Computed values

Calculations on tetragonal LaBiAl2O6 [P4/nbm] with DFT-LDA (remark: doubtful: it includes the strain energy of another functional's geometry) yield an energy difference ΔE with respect to the I-42m ordered configuration of 3.862 meV/atom. With PBE+D3, we obtain for monoclinic In4As3Sb [Pc] (remark: doubtful: it includes the strain energy of another functional's geometry) an energy difference ΔE with respect to the I-42m ordered configuration of 1.365 meV/atom. Calculations on tetragonal SrPbTi2O6 [P4/mmm] (P4/mmm order with 33% unlike pairs) with PET-MAD-S 1.6+D3(BJ) (machine-learned potential) (remark: doubtful: the cell's symmetry or starting geometry may have kept it from a lower structure) yield an energy difference ΔE with respect to the I-42m ordered configuration of -0.009 meV/atom. With PBE+D4, we obtain for tetragonal NaAg2PS4 [I-4] an energy difference ΔE with respect to the I-42m ordered configuration of 46.94 meV/atom. Calculations on monoclinic MgZn3O4 [Pc] with MACE-MPA-0 (machine-learned potential) yield an energy difference ΔE with respect to the I-42m ordered configuration of 0.616 meV/atom. With DFT-LDA, we obtain for SrPbHf2O6 [P4/nbm] (remark: doubtful: it includes the strain energy of another functional's geometry) an energy difference ΔE with respect to the I-42m ordered configuration of 0.605 meV/atom. With DFT (r2SCAN), we obtain for Li3SbTe4 [Amm2] (remark: doubtful: it includes the strain energy of another functional's geometry) an energy difference ΔE with respect to the I-42m ordered configuration of 35.91 meV/atom. Calculations on orthorhombic Al4PAs3 [Amm2] with GFN1-xTB (tight binding) yield an energy difference ΔE with respect to the I-42m ordered configuration of 1.853 meV/atom. Calculations on orthorhombic Hf3ZrO8 [Amm2] with DFT (PBE) yield an energy difference ΔE with respect to the I-42m ordered configuration of -0.110 meV/atom. Calculations on orthorhombic Zn4Se2TeS [Pmm2] with hybrid DFT (HSE06) (remark: doubtful: it includes the strain energy of another functional's geometry) yield an energy difference ΔE with respect to the I-42m ordered configuration of 4.151 meV/atom. Calculations on Na2SrSiS4 [P-421m] with DFT (r2SCAN) yield an energy difference ΔE with respect to the I-42m ordered configuration of 83.80 meV/atom. With DFT (PBEsol), we obtain for orthorhombic CaZn3O4 [Fmm2] (I-4 order) an energy difference ΔE with respect to the I-42m ordered configuration of 0.000 meV/atom.